compound; system; method; remark; result
layered hexagonal Al₀.₈₃Sc₀.₁₇N kept flat, O substituting on 12.5% of the anion sites, with vacancies on 4.17% of the cation sites compensating; stress-free, one quasi-random Al38Sc8N42O6 cell; r2SCAN+rVV10; not checked against measurements; "lattice constant a 3.360 Å; lattice constant c 4.194 Å"
Ta,N-codoped polar orthorhombic HfO₂ (Pca2₁) with Ta on 6.25% of cation sites and N on 3.12% of anion sites; stress-free, one quasi-random Hf30Ta2O62N2 cell; LDA; not checked against measurements; "lattice constant a 5.179 Å; lattice constant b 4.968 Å; lattice constant c 4.996 Å"
wurtzite AlN co-doped with Mg (16.7% of cation sites) and Ti (16.7% of cation sites); (0001) film at -1% biaxial strain, one quasi-random Al32Mg8Ti8N48 cell; r2SCAN+rVV10; not checked against measurements; "lattice constant a 3.154 Å; lattice constant c 5.050 Å"
rutile TiO2 with 1 Ba for Ti and 2 interstitial H in 16 formula units; lowest arrangement found, stress-free, space group P1, the ideal rutile cell's axes a ≤ b; GGA-PBEsol; "not checked against measurements; the rutile cell is partly reconstructed; the rutile cell can't hold a distortion that may lower it"; "lattice constant a 4.646 Å; lattice constant b 4.783 Å; lattice constant c 3.014 Å; volume per formula unit 33.41 Å³; largest deviation of a cell angle from 90° 3.7 degrees"